Simulation summary

formula, symmetry, case, functional, remark, result
bismuth tungsten oxide (Bi2WO6), Cmc2_1, mobile holes (h⁺), r2SCAN+SOC, -, Seebeck coefficient at 600 K (doping 1e+18 per cm³) 806 μV/K; Seebeck coefficient at 600 K (doping 1e+19 per cm³) 608 μV/K; Seebeck coefficient at 600 K (doping 1e+20 per cm³) 410 μV/K; Seebeck coefficient at 600 K (doping 1e+21 per cm³) 220 μV/K
Ba3O5Sn, I4/mcm, electrons in the conduction band, HSE06+SOC, -, Seebeck coefficient at 600 K (doping 1e+18 per cm³) -480 μV/K; Seebeck coefficient at 600 K (doping 1e+19 per cm³) -285 μV/K; Seebeck coefficient at 600 K (doping 1e+20 per cm³) -116 μV/K
hexagonal boron nitride, -, mobile holes (h⁺), r2SCAN+SOC, -, Seebeck coefficient at 600 K (doping 1e+18 per cm³) 769 μV/K; Seebeck coefficient at 600 K (doping 1e+19 per cm³) 571 μV/K; Seebeck coefficient at 600 K (doping 1e+20 per cm³) 372 μV/K; Seebeck coefficient at 600 K (doping 1e+21 per cm³) 174 μV/K
F11LaZr2, Ibam, electrons in the conduction band, r2SCAN+SOC, -, Seebeck coefficient at 600 K (doping 1e+18 per cm³) -747 μV/K; Seebeck coefficient at 600 K (doping 1e+19 per cm³) -548 μV/K; Seebeck coefficient at 600 K (doping 1e+20 per cm³) -350 μV/K; Seebeck coefficient at 600 K (doping 1e+21 per cm³) -151 μV/K
AsS3Si, C2/m, electrons in the conduction band, r2SCAN+SOC, -, Seebeck coefficient at 600 K (doping 1e+18 per cm³) -681 μV/K; Seebeck coefficient at 600 K (doping 1e+19 per cm³) -483 μV/K; Seebeck coefficient at 600 K (doping 1e+20 per cm³) -291 μV/K; Seebeck coefficient at 600 K (doping 1e+21 per cm³) -130 μV/K
BiGaO3, Pcca, mobile holes (h⁺), r2SCAN+SOC, -, Seebeck coefficient at 600 K (doping 1e+18 per cm³) 725 μV/K; Seebeck coefficient at 600 K (doping 1e+19 per cm³) 527 μV/K; Seebeck coefficient at 600 K (doping 1e+20 per cm³) 332 μV/K; Seebeck coefficient at 600 K (doping 1e+21 per cm³) 154 μV/K
As2S6Sn3, P-3, mobile holes (h⁺), HSE06+SOC, -, Seebeck coefficient at 600 K (doping 1e+18 per cm³) 405 μV/K; Seebeck coefficient at 600 K (doping 1e+19 per cm³) 216 μV/K; Seebeck coefficient at 600 K (doping 1e+20 per cm³) 75 μV/K
ordered Ge0.5Si0.5O2, I-4, mobile holes (h⁺), r2SCAN+SOC, "The holes are so heavy that they may hop rather than move in bands, which the calculation assumes", Seebeck coefficient at 600 K (doping 1e+18 per cm³) 924 μV/K; Seebeck coefficient at 600 K (doping 1e+19 per cm³) 726 μV/K; Seebeck coefficient at 600 K (doping 1e+20 per cm³) 528 μV/K; Seebeck coefficient at 600 K (doping 1e+21 per cm³) 329 μV/K